formula & space group & case & theory & magnetic moment [μB/atom] \\
\hline
V6GaSn & Pm-3 & spins ferromagnetic & DFT-LDA & 0.00 \\
In2V2O3S3 & C2 & spins ferromagnetic & DFT (PBE) & 0.39 \\
RuFe & Cmmm & - & DFT-LDA & 1.32 \\
Ti2V2Ru3Co5 & P63/mmc & - & DFT (PBE) & 0.46 \\